Simulation summary

Formula & System & Functional & Remark & Result \\
\hline
transition state for the gas-phase addition reaction MoO$_{2}$I$_{2}$ + Si$_{2}$H$_{6}$ → MoO(SiH$_{3}$O)(SiH$_{3}$)I$_{2}$ & singlet path & ωB97X-D3(BJ) & - & breaking Si-Si bond distance 2.62 Å; Mayer bond order for the silicon–silicon bond being cleaved 0.49; Mo-Si distance (forming bond) 2.74 Å; Mayer bond order of the incipient Mo···Si bond 0.54; Si-O distance (forming bond) 2.13 Å; Mayer bond order of the incipient Si···O bond 0.41 \\
transition state in the aqueous oxidation of the Si-Si bond of SiH(GeH3)(SiH3)-SiH3 (a cluster model of SiGe) by peracetic acid & 3 further explicit waters, etchant at 1 mol/L, one-step oxidation; at this point: 2 Si-O bonds form, Si-Si breaks, O-O breaks and 4 H transfers & B3LYP-D4/C-PCM & - & silicon–silicon separation along the bond to the leaving group 2.434 Å; magnitude of the imaginary wavenumber 492 1/cm; Si-O distance (forming bond) 2.629 Å; ∠(incoming group···central atom–leaving group) 42 deg \\
intermediate in the aqueous oxidation of the Si-Si bond of SiH2F-SiH3 (a cluster model of silicon) by H2O2 & 3 further explicit waters, etchant at 1 mol/L, multistep oxidation; at this point: adduct & B3LYP-D4/C-PCM & - & silicon–silicon separation along the bond to the leaving group 2.366 Å; length of the new Si-O bond 1.926 Å; bond angle between the newly attached and departing groups 87 deg \\
first transition state in the aqueous cleavage of the Si-Si bond of Si(OH)3-SiH2OH (a cluster model of silicon) by HF2⁻ & 3 further explicit waters, etchant at 1 mol/L, associative path; at this point: Si-F forms and H transfer & B3LYP-D4/C-PCM & - & silicon–silicon separation along the bond to the leaving group 2.330 Å; magnitude of the imaginary wavenumber 116 1/cm; Si-F distance (forming bond) 2.206 Å; ∠(incoming group···central atom–leaving group) 73 deg \\
the first intermediate in the aqueous cleavage of the Si-Si bond of SiF-Si under the dimer of a nine-atom cage cut from Si(100) and capped with H (a cluster model of silicon) by F⁻ & 3 further explicit waters, etchant at 1 mol/L, associative path; at this point: adduct & B3LYP-D4/C-PCM & - & silicon–silicon separation along the bond to the leaving group 2.460 Å \\
the second intermediate in the aqueous cleavage of the Si-Si bond of SiH2(OH)-SiH2OH (a cluster model of silicon) by water & 3 further explicit waters, in pure water, associative path; at this point: with the bond broken and a new group on the center & B3LYP-D4/C-PCM & - & silicon–silicon separation along the bond to the leaving group 4.119 Å \\
second transition state in the aqueous cleavage of the Si-Si bond of SiH(OH)-SiH2 in the ring SiH(OH)(SiH2)4 (a cluster model of amorphous silicon) by HF2⁻ & 3 further explicit waters, etchant at 1 mol/L, associative path; at this point: Si-Si breaks & B3LYP-D4/C-PCM & - & silicon–silicon separation along the bond to the leaving group 3.170 Å; magnitude of the imaginary wavenumber 86 1/cm \\
SiH$_{2}$I$_{2}$ + SiH$_{4}$ → SiH$_{3}$SiHI$_{2}$ + H$_{2}$ (silylation, gas phase) & - & ωB97X-D3(BJ) & - & Si-Si distance (new bond in the first product) 2.32 Å; Si-Si Mayer bond order (new bond in the first product) 0.93; net atomic charge on the first product's reaction-site Si from Hirshfeld population analysis 0.16 e; bond length d_H-H (new bond in product 2) 0.76 Å; Mayer bond order (MBO) of the H–H bond formed in the second product 1.00 \\
third transition state in the aqueous cleavage of the Si-Si bond of Si(SiH3)2F-SiH3 (a cluster model of silicon) by OH⁻ & 3 further explicit waters, etchant at 1 mol/L, associative path; at this point: H transfer & B3LYP-D4/C-PCM & - & silicon–silicon separation along the bond to the leaving group 4.014 Å; magnitude of the imaginary wavenumber 902 1/cm \\
first intermediate in the aqueous cleavage of the Si-Si bond of Si(OH)3-SiH3 (a cluster model of silicon) by water (helped by ethylenediamine) & 3 further explicit waters, etchant at 1 mol/L, associative path; at this point: adduct & B3LYP-D4/C-PCM & - & silicon–silicon separation along the bond to the leaving group 2.367 Å \\
the intermediate in the aqueous oxidation of the Si-Si bond of SiH2(SiH3)-SiH3 (a cluster model of silicon) by HO2⁻ & 3 further explicit waters, etchant at 1 mol/L, multistep oxidation; at this point: with the bond whole & B3LYP-D4/C-PCM & - & silicon–silicon separation along the bond to the leaving group 2.366 Å \\
second transition state in the aqueous oxidation of the Si-Si bond of SiH2(OH)-SiH2BH3⁻ (a cluster model of boron-doped silicon) by HO2⁻ & 3 further explicit waters, etchant at 1 mol/L, multistep oxidation; at this point: Si-O forms, Si-Si breaks, O-O breaks and H transfer & B3LYP-D4/C-PCM & continuum solvation is poor at so high a charge & silicon–silicon separation along the bond to the leaving group 2.443 Å; magnitude of the imaginary wavenumber 504 1/cm \\
SiHCl$_{3}$ + Si$_{2}$H$_{6}$ → SiH$_{3}$SiHCl$_{2}$ + SiH$_{3}$Cl (silylation, gas phase) & - & ωB97X-D3(BJ) & - & Si-Si distance (new bond in the first product) 2.32 Å; Si-Si Mayer bond order (new bond in the first product) 0.93; net atomic charge on the first product's reaction-site Si from Hirshfeld population analysis 0.26 e; newly formed Si–Cl bond distance in product 2 2.05 Å; Mayer's bond order for the new silicon-chlorine bond in the second-listed product 1.13; Hirshfeld charge of the silicon atom in the second product 0.34 e \\
the second intermediate in the aqueous cleavage of the Si-Si bond of SiH2(OH)-SiH2PH2 (a cluster model of phosphorus-doped silicon) by F⁻ & 3 further explicit waters, etchant at 1 mol/L, associative path; at this point: with the bond broken and a new group on the center & B3LYP-D4/C-PCM & - & silicon–silicon separation along the bond to the leaving group 4.095 Å; length of the new Si-F bond 1.638 Å; bond angle between the newly attached and departing groups 98 deg \\
the first transition state in the aqueous cleavage of the Si-Si bond of SiH(OH)-SiH2 in the ring SiH(OH)(SiH2)3 (a cluster model of amorphous silicon) by water & 3 further explicit waters, in pure water, direct path with no adduct; at this point: Si-O forms, Si-Si breaks and H transfer & B3LYP-D4/C-PCM & - & silicon–silicon separation along the bond to the leaving group 3.221 Å; magnitude of the imaginary wavenumber 89 1/cm; Si-O distance (forming bond) 1.762 Å; ∠(incoming group···central atom–leaving group) 178 deg \\
third intermediate in the aqueous oxidation of the Si-Si bond of SiH(SiH3)F-SiH3 (a cluster model of silicon) by HO2⁻ & 3 further explicit waters, etchant at 1 mol/L, multistep oxidation; at this point: adduct & B3LYP-D4/C-PCM & - & silicon–silicon separation along the bond to the leaving group 2.365 Å; length of the new Si-O bond 1.871 Å; bond angle between the newly attached and departing groups 87 deg \\
first transition state in the aqueous oxidation of the Si-Si bond of SiH2(OH)-Si(SiH3)2GeH3 (a cluster model of SiGe) by HO2⁻ & 3 further explicit waters, etchant at 1 mol/L, multistep oxidation; at this point: Si-O forms & B3LYP-D4/C-PCM & - & silicon–silicon separation along the bond to the leaving group 2.353 Å; magnitude of the imaginary wavenumber 53 1/cm; Si-O distance (forming bond) 2.274 Å; ∠(incoming group···central atom–leaving group) 81 deg \\
intermediate in the aqueous oxidation of the Si-Si bond of Si(OH)3-SiH3 (a cluster model of silicon) by H2O2 with HF & 3 further explicit waters, etchant at 1 mol/L, its parts already together, multistep oxidation; at this point: adduct & B3LYP-D4/C-PCM & - & silicon–silicon separation along the bond to the leaving group 2.374 Å \\
the second transition state in the aqueous oxidation of the Si-Si bond of SiH2(OH)-SiH3 (a cluster model of silicon) by peracetic acid & 3 further explicit waters, etchant at 1 mol/L, multistep oxidation; at this point: Si-O forms, Si-Si breaks and O-O breaks & B3LYP-D4/C-PCM & - & silicon–silicon separation along the bond to the leaving group 2.418 Å; magnitude of the imaginary wavenumber 390 1/cm \\
second transition state in the aqueous cleavage of the Si-Si bond of SiH2(OH)-SiH2PH2 (a cluster model of phosphorus-doped silicon) by water & 3 further explicit waters, in pure water, direct path with no adduct; at this point: H transfer & B3LYP-D4/C-PCM & - & silicon–silicon separation along the bond to the leaving group 3.980 Å; magnitude of the imaginary wavenumber 967 1/cm \\
the first transition state in the aqueous cleavage of the Si-Si bond of Si(SiH3)2(OH)-SiH3 (a cluster model of silicon) by water (helped by HF) & 3 further explicit waters, etchant at 1 mol/L, associative path; at this point: Si-O forms and H transfer & B3LYP-D4/C-PCM & - & silicon–silicon separation along the bond to the leaving group 2.424 Å; magnitude of the imaginary wavenumber 210 1/cm; Si-O distance (forming bond) 2.179 Å; ∠(incoming group···central atom–leaving group) 176 deg \\
first transition state in the aqueous cleavage of the Si-Si bond of Si(SiH3)2(OH)-SiH3 (a cluster model of silicon) by two HF & 3 further explicit waters, etchant at 1 mol/L, its parts already together, associative path; at this point: Si-F forms and 3 H transfers & B3LYP-D4/C-PCM & - & silicon–silicon separation along the bond to the leaving group 2.408 Å; magnitude of the imaginary wavenumber 135 1/cm; Si-F distance (forming bond) 2.065 Å; ∠(incoming group···central atom–leaving group) 179 deg \\
third transition state in the aqueous cleavage of the Si-Si bond of SiH2(OH)-SiH2SiH3 (a cluster model of silicon) by HF2⁻ & 3 further explicit waters, etchant at 1 mol/L, associative path; at this point: 2 H transfers & B3LYP-D4/C-PCM & - & silicon–silicon separation along the bond to the leaving group 4.414 Å; magnitude of the imaginary wavenumber 787 1/cm \\
second transition state in the aqueous oxidation of the Si-Si bond of Si(SiH3)F2-SiH3 (a cluster model of silicon) by HO2⁻ & 3 further explicit waters, etchant at 1 mol/L, multistep oxidation; at this point: Si-O forms and Si-O breaks & B3LYP-D4/C-PCM & - & silicon–silicon separation along the bond to the leaving group 2.359 Å; magnitude of the imaginary wavenumber 44 1/cm \\